{"formula": "initially clean Cu(110) after adsorption of 8.4 Br atoms per nm²", "case": "reaction Br(g) → Br(surface), A = 0.72 nm² per surface cell", "xc": "r²SCAN+rVV10", "remark": "this method missed its lab check", "mean ΔE_rxn from zero up to this coverage [eV]": -3.28}
{"formula": "GaAs", "sg": "F-43m", "case": "slip by 1/6[11-2] on the (111) plane, glide set, biaxially stretched by 2% parallel to the slip plane", "xc": "r²SCAN", "magnitude of the slip vector [Å]": 2.360}
{"formula": "Ga_i in a-SiCN:H ([H] = 39 at.%)", "case": "defect charge 0, energetically preferred site of each cell, arithmetic mean over cells", "xc": "PBEsol on r²SCAN geometries", "remark": "not checked against measurements; the glass is a bond-switching model; the glass settled further in some cells", "solution energy referenced to bulk Ga [eV]": 1.73, "insertion energy relative to an isolated Ga atom [eV]": -1.33}
{"formula": "NF3 adsorbed on bare Si(100), with buckled dimers (p(2×2))", "case": "coverage 0.85 per nm², reacted: split into N (on Si) and 3 × F (on Si), 3 F-N bonds opened", "xc": "r²SCAN+rVV10", "remark": "this method missed its lab check; other products may be lower", "adsorption energy with surface reaction, referenced to the gas-phase molecule (exothermic negative) [eV]": -13.41}
{"formula": "substrate-free HfO2 film with a thickness of 5 cation layers, cut parallel to the (111) plane of the polar Pca21 crystal", "case": "ε_biaxial = +3%, 1 OH⁻(ads) on P+ and 1 H⁺(ads) on P− per cell of area 48 Å², polar axis ∥ [001]", "xc": "r²SCAN+rVV10", "remark": "not checked against measurements", "out-of-plane distance between metal-ion layers 1 and 2, numbered from the positively poled face [Å]": 2.861, "out-of-plane distance between metal-ion layers 2 and 3, numbered from the positively poled face [Å]": 2.864, "out-of-plane distance between metal-ion layers 3 and 4, numbered from the positively poled face [Å]": 2.869, "out-of-plane distance between metal-ion layers 4 and 5, numbered from the positively poled face [Å]": 2.854}
{"formula": "the aqueous equilibrium HS2O3⁻ ⇌ S2O3²⁻ + H⁺", "case": "ligand, in any protonation state: thiosulfate", "xc": "ωB97M-V/SMD//B3LYP-D4 with 12 explicit outer waters plus a DLPNO-CCSD(T) correction found without them", "remark": "the method's mean absolute error on like measurements is 1.0 log units; a structure keeps a stray imaginary mode", "−log₁₀ K_a (T = 25 °C)": 2.3}
{"formula": "a-Hf2Si2O5N2", "case": "reaction Hf-O + H2O → Hf-OH + H-O of one molecule with one Hf-O bond, one 2.02 Å Hf-O bond singled out for a low TS, attacked Hf center bearing 3 O and 2 N, outgoing O attached to 3 Hf with its other bonds 122° and 133° from the one that breaks", "xc": "transition-state theory on r²SCAN+rVV10", "remark": "not checked against measurements; a learned potential made the glass; other bonds change too; the search is unsure in glasses with a metal; the attacked bond doesn't fully break; no tunnelling or back reaction", "common logarithm of the rate constant in s⁻¹ at T = 400 °C, given a molecule neighboring the bond": 7.4, "common logarithm of the rate per bond in s⁻¹ at sorption equilibrium with 1 bar of gas at 400 °C": 7.4, "common logarithm of the rate constant in s⁻¹ at T = 900 °C, given a molecule neighboring the bond": 9.9, "common logarithm of the rate per bond in s⁻¹ at sorption equilibrium with 1 bar of gas at 900 °C": 9.2}
{"formula": "hydroxylated α-Al2O3(0001), with 15.3 bridging OH per nm²", "case": "surface O atom (bonded to 2 Al, and to Hf of the adsorbate; accepting an H bond from O; level with the adsorbate-free surface's top heavy atom) beside the adsorbed product of the step O-Hf(NEtMe)3* + H2O → O-Hf(NEtMe)2(OH)* + HNEtMe (earlier: Hf(NEtMe)4 binds at O-H and loses NEtMe as HNEtMe), coverage 0.73 per nm²", "xc": "r²SCAN ΔSCF on r²SCAN+rVV10 geometries", "remark": "its lab check passed, but had no case like this; the product may have lower forms", "BE(O 1s) relative to E_vac of the surface prior to adsorption (single-line experimental calibration) [eV]": 533.53, "O 1s BE shift from the substrate signal [eV]": -0.71, "initial-state contribution to the substrate-referenced oxygen 1s binding-energy shift [eV]": -0.58, "relaxation contribution to the O 1s chemical shift with respect to the substrate peak [eV]": -0.13}
{"formula": "Si on Hf's site near the interface of HfO2 on Si(001)", "case": "Si(001)/a-HfO2, lower interface (#2), 4.1 Å into the HfO2, bonded to 7 O", "xc": "HSE", "remark": "one site in one model", "net spin magnetic moment in charge state 0 [Bohr magnetons]": 0.00, "d_min of the Si atom (bond to O, q = 0) [Å]": 1.574, "IAO charge of the Si atom, charge state 0 [e]": 1.75}
{"formula": "reaction Rh(C2H4)2(Cp)* → Rh(cyclo[CCHCHCHCH])(C2H4)2* + H* on Rh(111) precovered with 10.2 O per nm²", "case": "lateral cell area: 1.57 nm²", "xc": "harmonic transition-state theory on RPBE//rev-vdW-DF2", "remark": "includes a transfer of charge that depends on the cell, and is probably overstated; may be too fast, as any rise to the separated fragments isn't counted; the reactant is unbound in this method, so this means little", "log10 k_fwd (s⁻¹) at 200 °C": 4.8, "log10 k_fwd (s⁻¹) at 300 °C": 6.2, "log10 k_fwd (s⁻¹) at 400 °C": 7.2}
{"formula": "solid ZrF4", "sg": "C2/c", "case": "etch reaction ZrF4(s) + 4 CF3COOH(g) → Zr(CF3COO)4(g) + 4 HF(g)", "xc": "rev-vdW-DF2//r²SCAN+rVV10", "remark": "only r2SCAN+rVV10 has a lab check's verdict", "ΔE_rxn per atom removed (overall reaction) [eV]": 2.91}
{"formula": "rutile GeO2", "case": "Ge vacancy (V_Ge), charge -1, spin 1/2, about Cs symmetry, nucleus: O with 2 Ge at 1.76 to 1.77 Å, 2.24 Å from the atom with the most spin, mean of 2 alike", "xc": "HSE", "remark": "the state is in doubt", "smallest-magnitude principal value of the ¹⁷O hyperfine tensor [MHz]": -38.4, "¹⁷O principal hyperfine coupling constant (middle by magnitude) [MHz]": -38.5, "principal component of A(¹⁷O) with the largest absolute value [MHz]": -62.3, "core-polarization contribution to the ¹⁷O isotropic hyperfine coupling constant [MHz]": 5.66}
{"formula": "Ca-doped SrTiO3 perovskite (6 Ca replacing Sr per 8 f.u.)", "case": "unstressed P42mc structure, one quasi-random configuration, a ≤ b ≤ c in pseudocubic notation", "xc": "r²SCAN+rVV10", "remark": "not checked against measurements; the perovskite cell's tilts and polarity may come from its cation order; omits the quantum motion that keeps real SrTiO3 non-polar; includes local shifts around the defects", "average polar displacement of Ti along a [Å]": 0.000, "mean polar displacement Δ_Ti along b [Å]": 0.000, "site-averaged Ti polar displacement δ_c [Å]": 0.131}
{"formula": "HfZrO4", "sg": "Pc", "case": "Ga on the Hf site (Ga_Hf), alloy with ordered site occupancies, energetically preferred defect structure taken separately for each charge", "xc": "DD-r²SCAN", "remark": "not checked against measurements", "lowest principal value of the force dipole tensor at defect charge q = -1, Fermi level at the top of the valence band (positive when it dilates the crystal) [eV]": -3.6, "middle eigenvalue of the elastic dipole tensor, charge state -1, E_F at the valence band maximum (positive for lattice expansion) [eV]": -2.5, "P_1 in the -1 charge state for E_F = E_v (elastic dipole principal values ordered P_1 ≥ P_2 ≥ P_3, positive for dilatation of the crystal) [eV]": 4.2}
{"formula": "aqueous oxidation of the Si-Si bond of Si(OSiH3)2(SiH3)-SiH3 (a cluster model of silicon under its native oxide) by peracetic acid", "case": "3 additional explicit water molecules, 1 M etchant, stepwise oxidation", "xc": "PBE0-D3(BJ)/SMD//B3LYP-D4", "remark": "this method missed its lab check; the change with temperature is unreliable", "lg(k/s⁻¹) per bond from Eyring theory at 80 °C and c(etchant) = 1 mol/L": -1.0}
{"formula": "amorphous mixed oxide of indium, gallium and zinc in the atomic proportions 1:2:1", "case": "H atom (of a hydroxyl; nearest O at 0.978 and 1.95 Å; its O has Zn at 2.02 Å (which has 5 O), Zn at 2.19 Å (4 O), In at 2.21 Å (5 O)) at interstitial H (charge +1; as a hydroxyl; nearest metals Zn at 2.3 Å, Ga at 2.5 Å, In at 2.7 Å, Zn at 2.8 Å and Ga at 3.0 Å)", "xc": "LAK on r²SCAN geometries", "remark": "such values missed their lab check, which had only other elements; a learned potential made the glass; includes a lasting rearrangement of the glass", "nuclear quadrupole coupling constant C_Q of ²H [MHz]": 0.251, "asymmetry parameter η of the electric field gradient tensor": 0.05}
{"formula": "a-InZnO (In:Zn = 1:3)", "case": "Zn atom (bonded to 4 O at 1.91 to 1.99 Å), pristine, quenched model 1", "xc": "r²SCAN with semicore states", "remark": "such values missed their lab check; a learned potential made the glass", "⁶⁷Zn NMR quadrupolar coupling parameter C_Q [MHz]": -11.3}
{"formula": "Si at the Rh/β-Si3N4 coincidence phase boundary, (111) plane of Rh against (0001) plane of β-Si3N4", "case": "area per solute 1.56 nm², supercell with 25:3 surface cells, rotation angle 30°, in-plane strains in Si3N4 of 2% and 2%", "xc": "r²SCAN", "remark": "this method missed its lab check; an idealized interface, with no sites tried inside the Si3N4; the host has moments that may be an artifact; includes a transfer of charge that parted faces wouldn't have", "free-surface minus interface segregation energy per solute atom (Rice-Wang, negative = embrittling), with the solute on the Si3N4 fracture surface [eV]": 2.35, "ΔW_sep (solute on the Si3N4 fracture surface) [J m⁻²]": 0.24}
{"formula": "WF2⁺ + OH⁻ channel in the electron-impact ion-pair dissociation of gas-phase WF2(OH)", "xc": "ωB97M-V//ωB97X-D3(BJ)", "remark": "not checked against measurements; a ground state's spin is unsure", "thermodynamic threshold (T = 0 K) [eV]": 11.22}
{"formula": "TaC", "sg": "Fm-3m", "case": "Ru on Ta's site", "xc": "PBEsol on r²SCAN geometries", "remark": "not checked against measurements", "dissolution energy of Ru with elemental bulk Ru and Ta as reference states [eV]": 3.30}
{"formula": "amorphous In-Ga oxide (In:Ga = 1:2)", "case": "O atom (bonded to 1 In and 2 Ga; 3.67 Å from the defect) at interstitial H (charge -1; as H on metal; nearest metals In at 1.8 Å, In at 2.0 Å, Ga at 2.8 Å, In at 3.0 Å and In at 3.6 Å)", "xc": "r²SCAN", "remark": "such values missed their lab check; a learned potential made the glass; usually not the lowest form at this charge; includes a lasting rearrangement of the glass", "¹⁷O quadrupole coupling constant (C_Q) [MHz]": 6.28, "asymmetry parameter η of the electric field gradient tensor": 0.43}
{"formula": "amorphous SiO2 surface with an OH density of 4.1 nm⁻²", "case": "reaction O-H* + CoCp2 → O-Co(C5H5)* + CpH (CoCp2 = bis(cyclopentadienyl)cobalt) at a full inhibitor layer of bis(dimethylamino)dimethylsilane (bound by SiMe2(NMe2)2 + H* → SiC4H12N* + C2H7N; 2.1 per nm²), less one molecule per cell,, slab cell with a surface area of 1.45 nm²", "xc": "optB88-vdW//r²SCAN+rVV10", "remark": "not checked against measurements; from a constrained structure, not a true saddle; one patch of a glass that a learned potential made; the reference layer relaxed to a lower form; the slab has a lower form", "transition-state energy relative to the separated reactants [eV]": 0.34, "barrier height measured from the adsorbed state [eV]": 1.28, "transition-state energy difference between the inhibited and uninhibited surfaces (inhibited − uninhibited, each at its best site) [eV]": 0.60}
{"formula": "Ir single atom + V_S(top) in free-standing 1H-MoS2 monolayer", "xc": "RPBE on r²SCAN+rVV10 geometries", "remark": "not checked against measurements", "penetration barrier from above, relative to the landing site [eV]": 4.36, "through-layer migration barrier for an atom landing on the lower face, relative to its landing site [eV]": 2.50}
{"formula": "β-Si3N4", "case": "C-O pair (C_N–O_i), lowest formation energy configuration for each q", "xc": "HSE", "remark": "not checked against measurements", "(0/-) acceptor level above the valence band [eV]": 1.41, "pressure coefficient of the (0/-1) charge transition level with respect to the valence band edge [meV/GPa]": -6, "shift per unit pressure of the (0/-1) trap depth measured from the conduction band edge, E_C − E_T [meV/GPa]": 20}
{"formula": "Si2N2O", "sg": "Cmc21", "case": "oxygen–silicon divacancy (V_O–V_Si), charge -3, spin 1/2, about C1 symmetry, nucleus: Si with 3 N at 1.74 to 1.76 Å, with the most spin", "xc": "PBEsol on HSE06 geometries", "remark": "the isotropic part lacks core polarization", "A_iso(²⁹Si) [MHz]": -1065, "anisotropic ²⁹Si hyperfine constant b (A∥ = a + 2b) [MHz]": -57.2}
{"formula": "gaseous Ge(SMe)4⁺", "case": "doublet, cation of: tetrakis(methanethiolato)germane", "xc": "ωB97X-D3(BJ)", "energy of zero-point vibrations [eV]": 4.329}
{"formula": "dissociation step CN(a) → C(a) + N(a) on Ir(111) with a pre-existing adlayer of 3.9 C atoms per nm²", "case": "lateral cell area: 1.03 nm²", "xc": "r²SCAN+rVV10//rev-vdW-DF2", "remark": "the same calculation in rev-vdW-DF2 missed its lab check on clean surfaces' barriers; the barrier may be too high, as the path starts above the reactants' lowest state; the layer rearranges into a higher form than its reference, and a lower one may exist; the search may have missed a lower arrangement of the layer", "intrinsic activation energy of the surface step, from the adsorbed reactant [eV]": 2.25, "E_TS − E(separately adsorbed products) [eV]": 1.79, "transition-state destabilization relative to the clean surface, both energies referenced to the gas (positive = less stable) [eV]": 1.11}
{"formula": "the aqueous equilibrium [VCl5(H2O)] + Cl⁻ ⇌ [VCl6]⁻ + H2O", "xc": "LC-ωPBE-D3(BJ)/SMD//B3LYP-D4 with no outer waters", "remark": "the same calculation in ωB97M-V/SMD missed its lab check; the method's mean absolute error on like measurements is 8.8 log units", "decadic logarithm of the complexation constant at 25 °C": 7.3}
{"formula": "SF4 adsorbed on bare CoSi2(111), ending in a Si-Co-Si trilayer", "case": "coverage 0.91 per nm², reacted: split into SF (on Co and Si) and 3 × F (on Si), 3 S-F bonds opened", "xc": "r²SCAN+rVV10", "remark": "not checked against measurements; other products may be lower", "adsorption energy with surface reaction, referenced to the gas-phase molecule (exothermic negative) [eV]": -7.48}
{"formula": "cubic rocksalt (B1) GaN with 8.33% lutetium substitution on the cation sublattice", "case": "fully relaxed Ga44Lu4N48 supercell, one special quasi-random structure", "xc": "LDA", "remark": "the same calculation in r2SCAN+rVV10 missed its lab check", "relative energy with respect to the wurtzite phase [meV per formula unit]": 728.3}
{"formula": "bare TiN(100)", "case": "reaction Ru(tmm)(CO)3 → Ru(tmm)(CO)2* + CO* (Ru(tmm)(CO)3 = tricarbonyl(trimethylenemethane)ruthenium) at a full inhibitor layer of hexanethiol (bound by HexSH → C6H13S* + ½ H2; 5.6 per nm²), 1.78 nm² cell", "xc": "rev-vdW-DF2//r²SCAN+rVV10", "remark": "not checked against measurements; from a constrained structure, not a true saddle; its electronic state is in doubt; other bonds change too", "barrier height measured from the adsorbed state [eV]": 7.35}
{"formula": "bixbyite In2O3", "case": "migration of the Fe interstitial, path: the lowest for long-range travel, charge +2", "xc": "GGA-PBEsol", "remark": "a rival form or path lies close; not checked against measurements", "migration volume (positive if pressure raises the barrier) [Å3]": 4.6}